Crystal & System & Functional & Remark & Reactant E$_{ad}$ (negative for exothermic adsorption) [eV] & Reaction energy ΔE (separated reactants → product) [eV] \\
\hline
otherwise chlorine-terminated Si(001)-2×1 surface & reaction GeH3Cl(g) → GeH3* + Cl* (dissociative adsorption) at the two atoms of one dimer (bare Si and bare Si), 2.36 nm² surface cell & HSE06-D3(BJ)//r²SCAN+rVV10 with a ωB97M-V cluster correction & not checked against measurements & -1.02 & -2.89 \\